Task: estimate the DFT-r2SCAN result for a neutral interstitial H atom in monoclinic SnSi6 in C2/m (Si-rich environment, 42 atoms per supercell).
Answer: formation energy 1.6 eV